Calculated properties

* bare c-TaN(100) (distorted), reaction HfCpCl3 → C5H4Cl3Hf* + H* (by C-H scission, with the H going to the surface's N; HfCpCl3 = trichloro(cyclopentadienyl)hafnium), 1.54 nm² supercell: r2SCAN+rVV10 (remark: a structure isn't fully relaxed; the ideal slab's distortion is peculiar to this cell) H–N separation at the saddle point for the bond that forms 1.27 Å, d$_{TS}$(C–H) of the bond cleaved in the reaction 1.48 Å, lower bound on the imaginary frequency of the transition state 1313 cm^-1
* methylated a-SiO$_{2}$ representing SiOCH, with surface densities of 2.8 nm⁻² for Si-CH$_{3}$ and 1.4 nm⁻² for OH, reaction O-H* + Co(iPr-amd)2 → O-Co(iPr-amd)* + HiPr-amd (Co(iPr-amd)2 = bis(N,N'-diisopropylacetamidinato)cobalt), 1.45 nm² supercell: r2SCAN+rVV10 (remark: one patch of a glass that a learned potential made; the slab may have a lower form) H–N separation at the saddle point for the bond that forms 1.47 Å, Co–O separation at the saddle point for the bond that forms 2.40 Å, d$_{TS}$(O–H) of the bond cleaved in the reaction 1.08 Å, shorter of the two scissile cobalt–nitrogen bond distances at the transition state 1.97 Å, cobalt–nitrogen distance in the transition state for the longer of the two such bonds broken in the reaction 2.34 Å, lower bound on the imaginary frequency of the transition state 91 cm^-1
* 4H-SiC(0001) with each outermost Si atom capped by a single OH, reaction O-H* + Hf(NEtMe)4 → O-Hf(NEtMe)3* + HNEtMe (Hf(NEtMe)4 = tetrakis(ethylmethylamido)hafnium), 1.80 nm² supercell: r2SCAN+rVV10 (remark: on the hexagonally stacked one of this polytype's two terraces) H–N separation at the saddle point for the bond that forms 1.36 Å, Hf–O separation at the saddle point for the bond that forms 3.49 Å, d$_{TS}$(O–H) of the bond cleaved in the reaction 1.17 Å, d$_{TS}$(Hf–N) of the bond cleaved in the reaction 2.15 Å, lower bound on the imaginary frequency of the transition state 677 cm^-1, ZPE(TS) − ZPE(separated reactants) -0.02 eV
* hydroxylated hexagonal La$_{2}$O$_{3}$(0001) slab with a surface OH concentration of 10.0 nm⁻², reaction O-H* + Hf(NMe2)4 → O-Hf(NMe2)3* + HNMe2 (Hf(NMe2)4 = tetrakis(dimethylamido)hafnium), 1.20 nm² supercell: r2SCAN+rVV10 (remark: other bonds change too; the slab has a lower form; the surface has many forms, and lower ones may exist) H–N separation at the saddle point for the bond that forms 1.38 Å, Hf–O separation at the saddle point for the bond that forms 2.18 Å, d$_{TS}$(O–H) of the bond cleaved in the reaction 1.14 Å, d$_{TS}$(Hf–N) of the bond cleaved in the reaction 2.35 Å, lower bound on the imaginary frequency of the transition state 655 cm^-1, ZPE(TS) − ZPE(separated reactants) 0.08 eV
* bare W(110), reaction C6H6N* + NH3 → aniline + NH2* at a full inhibitor layer of aniline (bound by aniline → C6H6N* + ½ H2; 2.7 per nm²), 1.48 nm² cell: r2SCAN+rVV10 H–N separation at the saddle point for the bond that forms 1.21 Å, d$_{TS}$(N–H) of the bond cleaved in the reaction 1.37 Å, shorter of the two scissile nitrogen–tungsten bond distances at the transition state 2.20 Å, nitrogen–tungsten distance in the transition state for the longer of the two such bonds broken in the reaction 3.37 Å, C-W interatomic distance at the TS geometry (min. of 11 bonds broken in the reaction) 2.17 Å, longest of the 11 scissile C–W bond lengths in the TS geometry 3.11 Å
* (001)-oriented monoclinic HfO$_{2}$ with an aminated surface of 3.8 NH$_{2}$ bridges and 3.8 OH bridges per nm², reaction O-H* + Hf(NMe2)4 → O-Hf(NMe2)3* + HNMe2 (Hf(NMe2)4 = tetrakis(dimethylamido)hafnium), 1.06 nm² supercell: r2SCAN+rVV10 (remark: crowded by its periodic images; the slab has a lower form) H–N separation at the saddle point for the bond that forms 1.36 Å, Hf–O separation at the saddle point for the bond that forms 2.13 Å, d$_{TS}$(O–H) of the bond cleaved in the reaction 1.17 Å, d$_{TS}$(Hf–N) of the bond cleaved in the reaction 2.19 Å, lower bound on the imaginary frequency of the transition state 630 cm^-1, ZPE(TS) − ZPE(separated reactants) 0.04 eV
* Cu2O(100) with 5.6 bridging OH per nm² (a model of copper's native oxide), carrying the product of O-H* + Mo(NMe2)4 → O-Mo(NMe2)3* + HNMe2, reaction Mo(NMe2)3* + H2 → MoH(NMe2)2* + HNMe2, 1.43 nm² supercell: r2SCAN+rVV10 (remark: its electronic state is in doubt) H–N separation at the saddle point for the bond that forms 1.46 Å, Mo–H separation at the saddle point for the bond that forms 1.95 Å, H-H separation in the transition state, bond broken in the reaction 0.92 Å, d$_{TS}$(Mo–N) of the bond cleaved in the reaction 2.12 Å, lower bound on the imaginary frequency of the transition state 956 cm^-1, ZPE(TS) − ZPE(separated reactants) 0.10 eV
* H-terminated Si$_{0.5}$Ge$_{0.5}$(100)-(2×1) (one H per dimer atom), reaction Si-H* + Hf(NEtMe)4 → Si-Hf(NEtMe)3* + HNEtMe (Hf(NEtMe)4 = tetrakis(ethylmethylamido)hafnium), 1.22 nm² supercell: r2SCAN+rVV10 (remark: one random arrangement of the alloy) H–N separation at the saddle point for the bond that forms 1.34 Å, Hf–Si separation at the saddle point for the bond that forms 4.46 Å, d$_{TS}$(Si–H) of the bond cleaved in the reaction 1.81 Å, lower bound on the imaginary frequency of the transition state 942 cm^-1
* clean TiN (100) facet, reaction CoCp2 → C10H9Co* + H* (by C-H scission, with the H going to the surface's N; CoCp2 = bis(cyclopentadienyl)cobalt), 1.16 nm² supercell: r2SCAN+rVV10 H–N separation at the saddle point for the bond that forms 1.26 Å, d$_{TS}$(C–H) of the bond cleaved in the reaction 1.51 Å, lower bound on the imaginary frequency of the transition state 1244 cm^-1
* amorphous-like RuO$_{2}$ layer on Ru(0001) with 3.8 surface OH per nm² (modelling Ru's native oxide), reaction O-H* + Ta(NMe2)5 → O-Ta(NMe2)4* + HNMe2 (Ta(NMe2)5 = pentakis(dimethylamido)tantalum), 1.57 nm² supercell: r2SCAN+rVV10 (remark: a structure isn't fully relaxed; one patch of a glass that a learned potential made) H–N separation at the saddle point for the bond that forms 1.39 Å, Ta–O separation at the saddle point for the bond that forms 2.07 Å, d$_{TS}$(O–H) of the bond cleaved in the reaction 1.12 Å, d$_{TS}$(Ta–N) of the bond cleaved in the reaction 2.19 Å, lower bound on the imaginary frequency of the transition state 483 cm^-1, ZPE(TS) − ZPE(separated reactants) 0.04 eV